DFT results

the reaction WCl5* → WCl4* + Cl* on Si-terminated tetragonal WSi2(112) precovered with 14.5 Si per nm², 1.24 nm² cell; optB88-vdW//rev-vdW-DF2 (remark: the same calculation in rev-vdW-DF2 missed its lab check on clean surfaces' barriers; the surface itself rearranges; an adsorbed state may be short-lived; the search may have missed a lower arrangement of the layer); reverse activation barrier from the separately adsorbed products: 1.26 eV
sulfur in fcc copper at the (111)/(-1-15)[1-10] asymmetric tilt boundary (Σ = 9), solute concentration at the boundary of 1 atom/1.00 nm²; r2SCAN (remark: not checked against measurements); surface binding energy of the solute relative to a substitutional site in bulk Cu, negative for binding, for the site inherited from the cleaved boundary: -2.14 eV
zirconium nitride [Fm-3m], vacancies created by randomly removing Zr atoms, Zr-site fraction 12%, overall site fraction 5.8/100; PBEsol; atomic RMSD from ideal lattice sites: 0.13 Å; largest principal strain against the perfect crystal at equal volume (in any cell, uncertain by up to 2 points): 0.4 %
polar orthorhombic (Pca21) HfO2 with Al on 12.5% of the cation sites and compensating vacancies on 3.12% of the O sites, (111) film at -2% biaxial strain, one quasi-random Hf28Al4O62 cell, single domain, axis 1 the long one and 3 along the polarization as counted from fluorite; LDA (remark: not checked against measurements; a more distorted form of the stress-free polar phase is lower); effective piezoelectric coefficient d33,f of a clamped film along the film normal: -3.14 pm/V
substitutional hydrogen on an oxygen site, H_O, in amorphous indium gallium zinc oxide (In:Ga:Zn = 2:1:2); r2SCAN (remark: a learned potential made the glass; not checked against measurements; the RPA puts such levels lower in energy; leaves out sites that trap nothing; some of its traps are shallow in r2SCAN, and may ionise in a larger cell); spread (1σ) of the +1/-1 defect transition level over sites: 0.17 eV; spread (1σ) of the +1/-1 defect transition level over sites, once any downhill hop has occurred in each charge state: 0.23 eV
indium gallium zinc oxide [R3m], Li replacing Ga (Li_Ga); DD-RSH-CAM; full width at half maximum of the emission band at 300 K for electron capture at charge 0: 0.71 eV
tantalum [Im-3m], Os substituting for Ta at the unstable stacking fault for 1/2[1-11] slip on (110); RPBE on r²SCAN geometries (remark: not checked against measurements); E_seg at the site nearest the fault plane, negative for binding: 0.294 eV; E_seg at the most stable site near the fault, negative for binding: 0.012 eV
β-Ga2O3 (C2/m) with substitutional Ta_Ga at a concentration of 1.6×10²¹ cm⁻³ (4.17% of Ga sites), neutral dopant in a periodic supercell, site coordinated by 6 O, undoped r2SCAN lattice parameters, without SOC; r2SCAN (remark: not checked against measurements); ΔE_V on doping (host-core aligned): -0.078 eV; spectral weight P_Km(k) of the valence band edge state: 94 %; Ta character of the VBM: 0.0 %; E_v(minority spin) − E_v(majority spin): 0.001 eV; shift of the conduction band minimum on doping, referenced to the host atomic cores: 0.012 eV; Bloch character retained by the conduction band edge: 90 %
aqueous [Cr(HPO4)(H2O)5]⁺, octahedral, quartet, ligand bound by 1 phosphoryl O, protonated at phosphoryl O; ligand, in any protonation state: phosphate; B3LYP-D4/C-PCM with no outer waters; highest normal-mode frequency (harmonic): 3795 cm^-1
gaseous MnI2, name: manganese diiodide; B2GP-PLYP-D3(BJ)//ωB97X-D3(BJ) (remark: not checked against measurements; includes a large, rough spin-orbit shift); first vertical ionization energy: 9.28 eV
gas-phase reaction GaEt → GaH + C2H4; transition-state theory on ωB97M(2)//PBE0-D3(BJ) (remark: not checked against measurements; the saddle lies below the separated products); log10[k∞(200 °C)/s⁻¹]: 1.4; log10[k∞(300 °C)/s⁻¹]: 3.4; log10[k∞(400 °C)/s⁻¹]: 4.8
amorphous Si3N4 with surface densities of 4.3 NH2 and 4.3 NH per nm², full inhibitor layer of CF3COOH (bound by CF3COOH + NH2* → C2O2F3* + NH3), surface cell area 1.16 nm², 3.4 molecules nm⁻²; r²SCAN+rVV10 (remark: this method missed its lab check on layers' densities and losses; one patch of a glass that a learned potential made; the slab has a lower form); average energy change of the reaction per molecule: -0.66 eV; ΔE for re-adding the most weakly bound molecule to the layer: -0.42 eV
all-amorphous Al2O3-on-InGaZnO4 stack, Ga atom (bonded to 3 O at 1.83 to 1.98 Å and 1 N at 1.89 Å; bonded to the added N; 3.9 Å into the amorphous InGaZnO4 from the interface) at an O vacancy with added N (charge -1; 2.5 Å into the amorphous InGaZnO4 from the interface) in a stack; PBEsol ΔSCF on HSE06 geometries (remark: atoms' shifts narrowly missed their lab check; one small model of the interface; includes a wider rearrangement of the stack); Ga 2p chemical shift relative to the same atom in the absence of the defect: -0.55 eV; initial-state contribution to the Ga 2p core-level shift relative to the same atom without the defect: -0.37 eV; final-state term of ΔE_B(Ga 2p) relative to the same atom in the defect-free model: -0.18 eV
initially bare Si0.5Ge0.5(100), with buckled dimers (p(2×2)), after adsorbing 9.8 Br per nm², reaction 1/2 Br2(g) → Br(surface), 1.23 nm² slab cell; HSE06//r²SCAN+rVV10 (remark: r2SCAN+rVV10 missed its lab check on metals; a rebuilt layer, which a real surface needn't reach; one random arrangement of the alloy); average reaction energy from zero to this coverage: -1.49 eV; mean energy of reaction for raising the coverage from 8.2 per nm² to this value: -0.64 eV
WS2 bilayer in the fully eclipsed AA configuration (AbA AbA), in-plane lattice strained -1% along both axes, site letters run upward, cations lowercase and anions uppercase; rev-vdW-DF2 (remark: not checked against measurements; sensitive to the choice of valence shells); relative energy with respect to AbA BcB stacking: 65.81 meV per unit cell; vdW gap d_vdW (atomic plane to atomic plane): 3.646 Å
Ni4Au2Si7 [C2/m], r2SCAN structure, axes b < c < a; PBEsol + Boltzmann transport with a constant mean free path (remark: the same calculation in r2SCAN missed its lab check; so anisotropic that a polycrystal's value can lie far from the mean); Hall carrier concentration n_H at 295 K (from the magnitude of the mean R_H): 0.865 ×10²² cm⁻³; μ_H/λ at 295 K (mean free path λ in nm): 2.97 cm²/(V s)
overlayer of CO species on the ScSi(010) slab terminated by both Sc and Si atoms (bulk axes c < a < b), slab cell with a surface area of 1.16 nm²; rev-vdW-DF2; eΦ at an adsorbate coverage of 5.2 per nm²: 4.83 eV; q_Bader per adsorbate (average, 5.2 nm⁻²): -0.67 e; eΦ at an adsorbate coverage of 6.9 per nm²: 5.09 eV; q_Bader per adsorbate (average, 6.9 nm⁻²): -0.64 e; eΦ at an adsorbate coverage of 8.6 per nm²: 5.22 eV; q_Bader per adsorbate (average, 8.6 nm⁻²): -0.55 e
Mo3Al [Pm-3n], randomly placed Mo vacancies, 6.2 per 100 lattice sites, or 8% of the Mo sites; r²SCAN on PBEsol geometries; DOS at E_F: 0.51 states/(eV atom)
pristine α-Al2O3(0001), surface O atom (bonded to 5 Al; 2.1 Å below the adsorbate-free surface's top heavy atom) beside reacted trisilylamine (split into H8NSi3 (on Al and O) and H (on Al)), surface concentration Γ = 0.73 nm⁻²; r²SCAN ΔSCF on r²SCAN+rVV10 geometries (remark: its lab check passed, but had no case like this; other products may be lower); O 1s XPS binding energy referred to the vacuum level of the surface before adsorption and calibrated to a single measured peak: 535.85 eV; XPS chemical shift of O 1s from the substrate component: 0.51 eV; initial-state part of BE(O 1s) − BE(substrate O 1s): 0.60 eV; final-state (screening) contribution to the O 1s binding energy shift from the substrate line: -0.09 eV
amorphous In-Ga mixed oxide with a molar In-to-Ga ratio of 1:1, Ga atom (bonded to 4 O at 1.83 to 1.88 Å) (the lower in coupling of 2 such), sample 4, generated by quenching, no defect introduced; r²SCAN with semicore states (remark: such values missed their lab check; a learned potential made the glass); nuclear quadrupole coupling constant C_Q of ⁷¹Ga: -13.3 MHz
SiI2N(CH3)2 bound to the silicon-terminated (10-11) face of hexagonal-phase MoSi2; r²SCAN+rVV10//rev-vdW-DF2 (remark: the same calculation in rev-vdW-DF2 missed its lab check); E_form relative to CH4, NH3, SiH4, HI and H2 gases: -1.44 eV
P on the Cu site at the (101)[010] symmetric tilt grain boundary of θ-CuAl2, solute coverage 4.34 atoms/nm²; r²SCAN + Landauer transport (remark: this method missed its lab check on pure metals' clean boundaries; a lower structure of the clean boundary exists; the solute hardly binds there; the solute's site lies off the boundary plane; the solute changed the boundary's structure; may not be converged); excess specific resistance relative to the clean boundary: 0.374 fΩ m²; specific resistance: 1.04 fΩ m²; average electron reflection coefficient: 50.5 %; G/A (Landauer): 0.4839 ×10¹⁵ S/m²
monoclinic HfO2 [P21/c], C on O's site next to interstitial H, charge +1, on the O site with 3 Hf at 2.04 to 2.14 Å, atom: Hf with 6 O at 2.07 to 2.21 Å and 1 C at 2.18 Å, 2.2 Å from the defect; r2SCAN; net Bader charge on Hf in the ground state: 2.51 e; defect-induced change in the Bader charge on hafnium: -0.14 e
lone In adatom on a suspended h-BN sheet, one layer thick, with a tetravacancy of one N and its three neighbours, its 6 edge atoms replaced by O; HSE06+rVV10 on r²SCAN+rVV10 geometries (remark: not checked against measurements); cross-layer diffusion barrier starting at the landing site: 0.89 eV
β-ZrF4(100), reaction Zr(dmae)* + 3 F* → Zr vacancy + ZrF3(dmae)(g) (dmae = 2-dimethylaminoethoxide) at a top Zr atom (originally bonded to 6 F), 1.54 nm² cell; r²SCAN+rVV10 (remark: not checked against measurements); desorption energy of the volatile etch product: 4.28 eV
alpha-tantalum hemicarbide [P-3m1]; rev-vdW-DF2; ω_max (no LO–TO splitting): 676 cm^-1; zero-point energy: 0.059 eV atom⁻¹; phonon entropy at 298 K per mole of formula units: 72.4 J/(mol K)
the gas-phase reaction Cr(CO)5(PH3) → Cr(CO)4(PH3) + CO; a collision-limit estimate on ωB97M(2)//PBE0-D3(BJ) (remark: not checked against measurements); upper-bound log10 k(p→∞) at 200 °C, with k in s⁻¹: -2.0; upper-bound log10 k(p→∞) at 300 °C, with k in s⁻¹: 1.7; upper-bound log10 k(p→∞) at 400 °C, with k in s⁻¹: 4.2
ruthenium [P63/mmc], close-packed step edges (alternating A/B) on the (0001) face, non-reconstructed (01-14) vicinal with single-height steps separating terraces of width 4.7 Å, per-step average over the alternating pair; LDA on rescaled PBEsol geometries (remark: such dipoles came out smaller than the few measured ones); step dipole moment per repeat unit (positive when it reduces the work function): 0.182 D
a-SiO2 (4.1 OH/nm²), reaction [C2H3O2]* + Mo(NMe2)4 → NMe2* + [C2H3O2]Mo(NMe2)3 (Mo(NMe2)4 = tetrakis(dimethylamido)molybdenum) at a full inhibitor layer of acetic acid (bound by AcOH + OH* → C2H3O2* + H2O; 3.4 per nm²), in-plane cell area 1.45 nm²; r²SCAN+rVV10 (remark: not checked against measurements; one patch of a glass that a learned potential made; the slab has a lower form); adsorbed-product state energy with respect to the isolated reactants: -0.87 eV; ΔE, separated reactants → separated products: 0.03 eV
hydrogen-passivated Si(111) surface with one H per outermost Si atom, C atom (in C5H3F6O2; bonded to 2 C and O) of reacted hexafluoroacetylacetone (enol) (turned into C5H3F6O2 (with H from the slab, on Si)), surface concentration Γ = 0.87 nm⁻²; PBEsol ΔSCF on r²SCAN+rVV10 geometries (remark: not checked against measurements; other products may be lower); C 1s core-electron binding energy (CEBE) shift relative to C attached to O and 2 C in hexafluoroacetylacetone vapor, with heavy neighbors 1.31, 1.36 and 1.52 Å away: -2.67 eV
the gas-phase reaction TaCl2(NMe2)3 → TaCl2(NMe2)2 + NMe2; PBE0-D3(BJ); Ta-L bond length in the reactant (L = leaving ligand, bound through N): 2.005 Å; cumulative Wiberg-Mayer bond order of the leaving ligand to the remaining fragment: 0.98; relaxed force constant of the dissociating bond: 317 N/m; sum of Bader atomic charges over the leaving ligand in the reactant: -0.46 e; electronic dissociation energy to frozen fragments: 388 kJ mol⁻¹
polar Pca2₁ HfO2 with cation-site Nb and anion-site N fractions of 3.12% and 1.56% respectively, cell and ions relaxed to zero stress, single Hf31NbO63N SQS cell, single-domain state, 1 along the long axis, 3 along P measured from the fluorite phase; HSE06 (remark: not checked against measurements); elastic constant C44: 99 GPa; elastic constant C55: 91 GPa; elastic constant C66: 134 GPa